orthorhombic CO2 (carbon dioxide) (space group Cmce) by rVV10 => bulk modulus 10 GPa [experiment: CO2 (I, Pa-3): bulk modulus 6.1 GPa]